Calculated properties

1. (0 1 0)-oriented SnSrS2 surface [P21/m, no. 11], 6.2 Å film: PBEsol+D3(BJ) (remark: doubtful: it includes the strain energy of another functional's geometry) surface energy 1.1 J/m²
2. FeZr6As2 [P31m, no. 157], Ge-for-As substitution (Ge_As), 1 in 6: mBEEF density of states within about 0.4 eV of the Fermi level 0.925 states/eV per atom
3. (1 1 0)-oriented In4La5Sr surface [P4/mmm, no. 123], 5.5 Å film: GGA-PBEsol calculated band gap 0.0 eV
4. Nb4GeC2Sb [P-6m2, no. 187], neutral Sb self-interstitial (Sb_i), 32-atom cell, from the pure elements: SCAN+rVV10 (remark: doubtful: it includes the strain energy of another functional's geometry) formation energy 3.4 eV
5. (1 0 0)-oriented Pb3Au surface [I-42m, no. 121], 9.0 Å film: DFT-LDA work function 4.2 eV
6. (0 0 1)-oriented CrWV3 surface [C2/m, no. 12], 5.8 Å film: GGA-PBEsol surface energy 3.3 J/m²
7. Mg2Cu4SiGeSe7S [Pm, no. 6]: PET-OMAD-S+D3(BJ) (machine-learned potential) volume 21 Å³ per atom
8. Ir2Si [Pnma, no. 62]: optB88-vdW density of states within about 0.4 eV of the Fermi level 0.492 states/eV per atom
9. NiRh3 [Pmmm, no. 47], neutral Ni-on-Rh antisite defect (Ni_Rh) (next to 2 Ni and 10 Rh), 32-atom cell, Rh-rich: GGA-PBEsol (remark: doubtful: the cells may differ in a second way, such as a distortion that only some of them made, so their differences needn't come from the stated change) formation energy 0.1 eV
10. AlGa4N2As3 [Cm, no. 8]: r²SCAN volume 18 Å³ per atom
11. Rh4CoAl5 [P4/mmm], Ni substituting for Co, 1 in 4: GGA-PBEsol (remark: doubtful) net spin moment of the cell 0.741 μB
12. Sr2Cu3O5 [Cmmm]: vdW-DF3-opt1 density of states within about 0.4 eV of the Fermi level 0.261 states/eV per atom
13. NbNiGe [I4/mmm]: r²SCAN lattice constant a 3.634 Å, lattice constant c 12.95 Å, density 8.709 g/cm³, mean distance to the nearest neighbour 2.488 Å, shortest distance between two atoms 2.406 Å
14. Cs3AgAuI [C2/c]: DFT-LDA (remark: doubtful: it includes the strain energy of another functional's geometry) formation energy -0.5 eV per atom
15. Fe3PtNi2 [P4/mmm], (110) surface, 7.3 Å film: GGA-PBEsol net magnetic moment 1.7 μB per atom
16. La2Pd6Al [R-3m], (0001) surface, 5.8 Å film: GGA-PBEsol density of states within about 0.2 eV of the Fermi level 0.461 states/eV per atom